DFT results

compound  symmetry  system  method  remark  result
gas-phase ion-pair formation e⁻ + ZnMe(NHtBu) → Zn(NHtBu)⁺ + CH3⁻ + e⁻  -  -  ωB97M-V//ωB97X-D3(BJ)  not checked against measurements  thermochemical threshold energy at 0 K 10.63 eV
GaAs  F-43m, #216  Mg_Ga at the As-core Lomer edge dislocation, Burgers vector 1/2⟨110⟩, line along ⟨110⟩, glide plane (001), core structure: 5/7 ring, one defect per 16.0 Å of line  HSE06 on r2SCAN geometries  not checked against measurements; the crystal between the cell's cores is strongly sheared  most stable charge state (at the core, Fermi level 47% of the way up the gap) -1 e; most stable charge state (in the bulk, Fermi level 47% of the way up the gap) -1 e
amorphous InGaZnO4 (cooled at 270 K/ps)  -  Zn atom (bonded to 4 O; 3.74 Å from the defect) at an O vacancy (charge +2; the missing O was bonded to 1 In and 2 Zn; nearest metals Zn at 1.9 Å, Zn at 2.3 Å, In at 2.4 Å, Zn at 3.3 Å and In at 3.3 Å)  r2SCAN  not checked against measurements; a learned potential made the glass; without the cell's charged background, about 0.2 eV higher per unit of positive charge; with the core hole its sign may differ  initial-state Zn 1s binding-energy shift (relative to its element's mean in the defect-free film) -0.10 eV; initial-state Zn 1s binding-energy shift (relative to the same atom without the defect) 0.06 eV
gaseous IrCp(CO)(PF3)⁺  -  doublet, cation of: carbonyl(cyclopentadienyl)(trifluorophosphine)iridium  ωB97X-D3(BJ)  -  shortest Ir-C distance (center to ligand) 1.923 Å; longest Ir-C distance (center to ligand) 2.258 Å; Ir-P distance 2.214 Å; C-Ir-Cp angle 131 degrees; C-Ir-P angle 94 degrees; Cp-Ir-P angle 129 degrees
acetylacetone (enol) adsorbed on β-Si3N4(0001) with 6.0 NH2 and 6.0 NH per nm²  -  coverage 0.67 per nm², reacted: split into C5H7O2 (unbound) and H (on N), 1 O-H bond opened  HSE06-D3//r2SCAN+rVV10  not checked against measurements; other products may be lower  reactive adsorption energy from the gas (negative if exothermic) -0.60 eV
α-cristobalite SiO2(101) with a surface F concentration of 4.9 × 10¹⁴ atoms/cm²  -  etch step (*O)2SiF2 + HF(g) → (*O)SiF3 + *OH (HF breaking the Si-O back bond; once the site has reacted with 1 HF), 1.63 nm² cell  r2SCAN+rVV10  -  Si-F distance at the transition state (a bond that the reaction forms) 1.86 Å; O-H distance at the transition state (a bond that the reaction forms) 1.21 Å; F-H distance at the transition state (a bond that the reaction breaks) 1.15 Å; Si-O distance at the transition state (a bond that the reaction breaks) 1.78 Å; lower bound on the transition state's imaginary frequency 652 cm-1
TiO2 in the rutile structure  -  (111) film clamped to the lattice of IrO2, space group Cm, the ideal rutile cell's axes a ≤ b  PBEsol  the same calculation in r2SCAN+rVV10 missed its lab check; functionals disagree on whether it's polar; the cell is polar, so this may be a frozen ferroelectric's response; its symmetry isn't settled; r2SCAN+rVV10 missed a lab check of how strain shifts anatase's soft mode; undoped rutile TiO2 comes out much too soft  soft-mode frequency along a 34 cm-1; soft-mode frequency along b 34 cm-1; soft-mode frequency along c 15 cm-1; soft-mode share of the ionic permittivity along a 0.19; soft-mode share of the ionic permittivity along b 0.19; soft-mode share of the ionic permittivity along c 0.21
monoclinic HfO2  P21/c  Mn migration by the interstitial mechanism, path: the lowest for long-range travel along one line, charge +2  r2SCAN  a change of spin could lower the barrier; the supercell may bias an open shell's anisotropy; a doubtful electronic state; not checked against measurements  migration barrier at a hydrostatic volume change of -1.5% 3.562 eV; migration barrier at a hydrostatic volume change of +1.5% 3.224 eV; migration barrier at -2% biaxial strain in the (001) plane 3.365 eV; migration barrier at -1% strain under uniaxial stress along [100] 3.419 eV; migration barrier at +1% strain under uniaxial stress along [100] 3.332 eV
m-HfO2 (P21/c) with 12.5 cat.% Si filling consecutive cation layers one by one along the polar phase's a axis  -  stress-free, Hf28Si4O64 cell  r2SCAN  -  mean static permittivity (at fixed strain) 17.9; lowest principal static permittivity (at fixed strain) 14.5; middle principal static permittivity (at fixed strain) 19.0; highest principal static permittivity (at fixed strain) 20.1
zincite (ZnO)  -  N_i center, charge +2, spin 1/2, about Cs symmetry, nucleus: N with 2 O at 1.33 to 1.36 Å and 1 Zn at 1.97 Å, part of the defect and with the most spin  PBEsol on HSE06 geometries  this charge is never the stable one  isotropic ¹⁴N hyperfine coupling a 26.9 MHz; axial ¹⁴N hyperfine coupling b (A∥ = a + 2b) 36.3 MHz; quadrupole coupling eQVzz/h of ¹⁴N 5.01 MHz; net spin on the atom (in its Voronoi cell) 0.596 electrons
2H-MoS2  -  Pb_Mo center, in the growth that favours it most, with chemical potentials relative to the elements of -1.34 eV for Pb and -2.97 eV for Mo  r2SCAN+rVV10 with HSE06 band edges  not checked against measurements  formation energy with Fermi level at valence band top (charge +1) 5.15 eV; formation energy with Fermi level at valence band top (charge 0) 5.09 eV; formation energy with Fermi level at valence band top (charge -1) 5.55 eV; formation energy with Fermi level at valence band top (charge -2) 6.51 eV; formation energy with Fermi level in mid gap 4.81 eV
amorphous indium gallium zinc oxide with an atomic ratio of In:Ga:Zn = 1:1:4  -  O atom (bonded to 2 In and 1 Zn; 3.90 Å from the defect) at an O vacancy holding two H (charge +2; as one H on metal and a hydroxyl; the missing O was bonded to 1 In and 3 Zn; nearest metals Zn at 1.9 Å, Zn at 2.0 Å, Zn at 2.4 Å, In at 2.6 Å and Ga at 3.1 Å)  HSE06 on r2SCAN geometries  such values missed their lab check; a learned potential made the glass  quadrupole coupling C_Q of ¹⁷O 5.18 MHz
Hf0.5Zr0.5O2 (polar orthorhombic, No. 29) doped with La and Ta on 12.5% and 12.5% of the cation sites respectively  -  stress-free, one quasi-random Hf12Zr12La4Ta4O64 cell, uniform polarization reversal through the tetragonal structure  r2SCAN+rVV10  the polar phase is strongly distorted  mean travel of the anions relative to the cations 0.438 Å; effective charge of an anion over its travel -1.97 e
gas-phase ion-pair formation e⁻ + Rh(MeCp)(CO) → Rh(MeCp)⁻ + CO⁺ + e⁻  -  -  PBE0-D3(BJ)//ωB97X-D3(BJ)  not checked against measurements; a ground state's spin is unsure  thermochemical threshold energy at 0 K 15.47 eV
MoSi2  I4/mmm, #139  free-standing (110) slab, 1.13 nm thick,, 5 atomic layers, with 5.6 F atoms/nm² adsorbed in an ordered layer on the top face  PBEsol on rescaled r2SCAN geometries  -  density of states at the Fermi level (per atom of the conductor) 0.332 states/(eV atom)
cyclo[C(CH)CHCHCHCH]* → cyclo[C(C)CHCHCHCH]* + H* on Ir(211)  -  -  harmonic transition-state theory on rev-vdW-DF2  this method missed its lab check on barriers  log10 of the forward rate constant in s⁻¹ (200 °C) 10.3; log10 of the forward rate constant in s⁻¹ (300 °C) 10.9; log10 of the forward rate constant in s⁻¹ (400 °C) 11.2; log10 of the backward rate constant in s⁻¹ (300 °C, per site at unit coverages) 5.2